Simulation summary

r²SCAN+U gives monoclinic HfVO4 (space group C2/m) (remark: without scattering by spins) a BTE-calculated LTC along the a axis at room temperature using r2SCAN+U of 6.92 W/(m·K), a b-axis κ_L at room temperature from the phonon BTE with r2SCAN+U of 9.80 W/(m·K), a c-axis lattice thermal conductivity at room temperature from the Boltzmann transport equation with r2SCAN+U of 6.05 W/(m·K), a largest eigenvalue of κ_lat (r2SCAN+U, phonon BTE, T = 300 K) of 9.80 W/(m·K) and an orientation-averaged κ_ph at room temperature with all elements monoisotopic (Boltzmann transport, r2SCAN with a Hubbard U correction) of 7.48 W/(m·K).
Boltzmann equation in r²SCAN gives MgHgTe2 (space group P-4m2) a coherence fraction κ_C/(κ_P + κ_C) at room temperature from r2SCAN BTE calculations of 4.23 %, a κ_L,max/κ_L,min (r2SCAN, 300 K) of 1.34, a lattice thermal conductivity along the least conductive direction at room temperature (r2SCAN) of 1.11 W/(m·K), an average frequency-normalised phonon broadening at room temperature at the r2SCAN level of 4.2 % and a Tr(κ_L)/3 at room temperature from DFT (r2SCAN) and the Boltzmann transport equation of 1.37 W/(m·K).
r2SCAN meta-GGA gives γ-YDS an optical dielectric constant of 3.09, a minimum optical phonon frequency at q = 0 of 68 cm^-1 and a frequency of the highest optical mode at the Γ point (LO–TO splitting included) of 1151 cm^-1.
r2SCAN meta-GGA predicts that rhombohedral LuBi3O6 (space group R-3) has a density of 8.83 g/cm3, an energy above the lowest-energy combination of other phases of 67 meV atom⁻¹ and a cohesive energy of the solid of 4.68 eV/atom.
the Bethe-Salpeter equation for an X-ray absorption spectrum (on r²SCAN's bands) predicts that BaSO4 (space group Pnma) has a X-ray absorption cross section at the first maximum of the sulfur K edge from the Bethe–Salpeter equation of 1.24 Mb.
HSE06 hybrid DFT predicts that Ca3Ga4O9 (space group Cmm2) has a net magnetic moment μ of 0.00 μB per atom.
HSE06 with spin-orbit coupling predicts that rhombohedral CdZnTeS (space group R3m) has a ΔE_g (smallest vertical gap minus band gap, HSE06 with SOC) of 0.00 eV and a HSE06 energy gap without minus with spin-orbit interaction of 0.28 eV.
r²SCAN+rVV10 gives the (21-1) surface plane of monoclinic Na3HgBi (space group P21/m) a work function φ of 3.03 eV.
r²SCAN+U predicts that monoclinic Sr2FeUO6 (space group P21/c) has a volume of 14.1 Å3/atom.
r²SCAN+U gives triclinic K4Fe(P3O9)2·4H2O (space group P-1) a B_0 of 29 GPa.
r2SCAN meta-GGA predicts that hexagonal ReIr3 (space group P63/mmc) has a ΔE_f of -0.15 eV/atom.
r2SCAN meta-GGA predicts that trigonal SrMg2N2 (space group P-3m1) has a density of 3.80 g/cm3, an energy above the lowest-energy combination of other phases of -30 meV atom⁻¹ and a cohesive energy of the solid of 3.83 eV/atom.